DFT results

V_Al–C_i in Al3Zr (I4/mmm) (vacancy on the 4d Al site, in a hole beside the vacant site, D023 structure) was studied in LAK + defect scattering theory (remark: not checked against measurements), where its residual resistivity in the dilute limit (averaged over directions) equals 28.1 μΩ cm per at.%. Within r²SCAN + defect scattering theory, a single additional Ru atom in Ru2Si (Pnma) (Si-site kick-out, with the displaced Si kept in the cell) (remark: not checked against measurements; less reliable, as a host atom has left its site; may depend on the cell's size) is found to have a residual resistivity in the dilute limit (averaged over directions) of 112 μΩ cm per at.%, a residual resistivity in the dilute limit (along a) of 147 μΩ cm per at.%, a residual resistivity in the dilute limit (along b) of 65.5 μΩ cm per at.% and a residual resistivity in the dilute limit (along c) of 124 μΩ cm per at.%. Within LAK + defect scattering theory, V_Si–N_i in LaSi2 (I4_1/amd) (in a hole beside the vacant site) (remark: not checked against measurements) is found to have a residual resistivity in the dilute limit (averaged over directions) of 31.4 μΩ cm per at.%. Within PBEsol + defect scattering theory, Al on Si's site near Si on Ni's site in NiSi2 (Fm-3m) (remark: not checked against measurements; the real crystal may never be dilute in its defects) is found to have a residual resistivity in the dilute limit of 16.0 μΩ cm per at.%. V_Al–O_i in Al5Mo (R-3c) (vacancy on the 12c Al site, in a hole beside the vacant site) was studied in LAK + defect scattering theory (remark: not checked against measurements), where its residual resistivity in the dilute limit (averaged over directions) equals 27.2 μΩ cm per at.%. V_W–O_i in Al5W (P6_322) was studied in r²SCAN + defect scattering theory (remark: not checked against measurements; only the initial slope, as a whole at.% may add far less), where its residual resistivity in the dilute limit (averaged over directions) equals 118 μΩ cm per at.%, its residual resistivity in the dilute limit (along a) equals 107 μΩ cm per at.% and its residual resistivity in the dilute limit (along c) equals 139 μΩ cm per at.%. Within PBEsol + defect scattering theory, off-center Cl on the Al site in Al6Re (Cmcm) (the 8f Al site) (remark: not checked against measurements; only the initial slope, as a whole at.% may add far less; only metastable, as the same atoms are lower as a pair) is found to have a residual resistivity in the dilute limit (averaged over directions) of 85.5 μΩ cm per at.%. O at a vacancy of Ni near Ni on Al's site in Ni5Al3 (Cmmm) (replacing one 4j Al atom, with the a axis shorter than b) was studied in RPBE + defect scattering theory (remark: not checked against measurements; probably only metastable against splitting into two defects), where its residual resistivity in the dilute limit (averaged over directions) equals 40.4 μΩ cm per at.%. V_Ru–C_i in Ru (P6_3/mmc) was studied in PBEsol + defect scattering theory, where its residual resistivity in the dilute limit (averaged over directions) equals 8.37 μΩ cm per at.%. Within RPBE + defect scattering theory, interstitial Cl in AuAl (P21/m) (having pushed one Au off its site, cell with β = 92°) (remark: not checked against measurements; less reliable, as a host atom has left its site; may depend on the cell's size) is found to have a residual resistivity in the dilute limit (averaged over directions) of 28.8 μΩ cm per at.%. Within RPBE + defect scattering theory, off-center Cl on the Lu site in LuSi (Cmcm) (remark: not checked against measurements; another form may be the real one) is found to have a residual resistivity in the dilute limit (averaged over directions) of 69.1 μΩ cm per at.%. C at a vacancy of Al near Al on Zr's site in Zr4Al3 (P6/mmm) (replacing one 2d Zr atom) was studied in RPBE + defect scattering theory (remark: not checked against measurements; another form may be the real one), where its residual resistivity in the dilute limit (averaged over directions) equals 38.0 μΩ cm per at.%. V_Li–C_i in LiAl (Fd-3m) was studied in LAK + defect scattering theory (remark: not checked against measurements; only metastable, as the same atoms are lower as a pair; another form has nearly the same energy), where its residual resistivity in the dilute limit equals 297 μΩ cm per at.%. Within PBEsol + defect scattering theory, interstitial N next to a vacancy of Al in Pd2Al3 (P-3m1) (vacancy on the 1a Al site) (remark: not checked against measurements; only metastable, as the same atoms are lower as a pair) is found to have a residual resistivity in the dilute limit (averaged over directions) of 38.6 μΩ cm per at.%. V_Ti–O_i in Ti5Si3 (P6_3/mcm) (Ti vacancy on the 4d site) was studied in PBEsol + defect scattering theory (remark: not checked against measurements; only the initial slope, as a whole at.% may add far less; only metastable, as the same atoms are lower as a pair), where its residual resistivity in the dilute limit (averaged over directions) equals 115 μΩ cm per at.%. Within RPBE + defect scattering theory, the rearranged defect that replaces one Al with O in Al3Ni (Pnma) (remark: not checked against measurements) is found to have a residual resistivity in the dilute limit (averaged over directions) of 47.3 μΩ cm per at.%. A single additional W atom in W5Si3 (I4/mcm) (Si-site kick-out, with the displaced Si kept in the cell) was studied in PBEsol + defect scattering theory (remark: not checked against measurements; less reliable, as a host atom has left its site; spin-orbit coupling would change it), where its residual resistivity in the dilute limit (averaged over directions) equals 123 μΩ cm per at.%. Within r²SCAN + defect scattering theory, V_Si–O_i in Pt2Si (I4/mmm) (in a hole beside the vacant site) (remark: not checked against measurements) is found to have a residual resistivity in the dilute limit (averaged over directions) of 24.3 μΩ cm per at.%, a residual resistivity in the dilute limit (along a) of 30.7 μΩ cm per at.% and a residual resistivity in the dilute limit (along c) of 11.4 μΩ cm per at.%. Within r²SCAN + defect scattering theory, V_Al–N_i in Os2Al3 (I4/mmm) (Al vacancy at Wyckoff 2a) (remark: not checked against measurements; spin-orbit coupling would change it; only metastable, as the same atoms are lower as a pair) is found to have a residual resistivity in the dilute limit (averaged over directions) of 79.9 μΩ cm per at.%, a residual resistivity in the dilute limit (along a) of 27.6 μΩ cm per at.% and a residual resistivity in the dilute limit (along c) of 184 μΩ cm per at.%. Within RPBE + defect scattering theory, V_Cu–H_i in Cu (Fm-3m) is found to have a residual resistivity in the dilute limit of 3.04 μΩ cm per at.%. Within LAK + defect scattering theory, Cl at a vacancy of Ti near Ti on Al's site in Al2Ti (Cmmm) (replacing one 4j Al atom, with the a axis shorter than b) (remark: not checked against measurements) is found to have a residual resistivity in the dilute limit (averaged over directions) of 88.5 μΩ cm per at.%. A single additional Al atom in Cu3Al (Pmmn) (on the Cu sublattice, displacing the host Cu, axes chosen with a < b) was studied in RPBE + defect scattering theory (remark: not checked against measurements; may not be converged with the cell's size; a host atom left its site as it relaxed; may depend on the cell's size; another form has nearly the same energy), where its residual resistivity in the dilute limit (averaged over directions) equals 7.60 μΩ cm per at.%. An O_i center in TiSi2 (Cmcm) was studied in PBEsol + defect scattering theory (remark: not checked against measurements), where its residual resistivity in the dilute limit (averaged over directions) equals 30.8 μΩ cm per at.%.